Calculated properties

| crystal | space group | method | remark | formation energy from the elements [eV/atom] |
|---|---|---|---|---|
| V2PtS2Se4 | P3m1 | DFT (LDA) | doubtful: it includes the strain energy of another functional's geometry | -0.6 |
| BaAuZnIn | R3m | DFT (LDA) | doubtful: it includes the strain energy of another functional's geometry | -0.4 |
| Al4PN3 | Pm-3m, No. 221 | DFT (LDA) | - | -0.8 |
| FePt3B2 | Fmm2, No. 42 | PET-OMat-S (machine-learned potential) | - | 0.0 |
| In4NSb3 | Pmm2, No. 25 | DFT (LDA) | doubtful: it includes the strain energy of another functional's geometry | 0.1 |
| LaZnAl | Imm2, No. 44 | DFT (LDA) | - | -0.4 |
| TiTaNb2 | F-43m | RPA@r2SCAN | - | 0.1 |
| Cr3Rh | Pm-3m, No. 221 | RPA@r2SCAN | - | 0.1 |
| WRh2 | Cmcm, No. 63 | SevenNet-0 (machine-learned potential) | - | -0.3 |
| ordered Mg0.25Hg0.75O | I4/mmm, No. 139 | MACE-MPA-0 (machine-learned potential) | - | -0.9 |
| Ca2Pt3Sb | R-3m | MACE-MPA-0 (machine-learned potential) | - | -0.9 |
| ordered LiAlS0.5Se1.5 | C2, No. 5 | PET-OMAD-S+D3(BJ) (machine-learned potential) | - | -1.1 |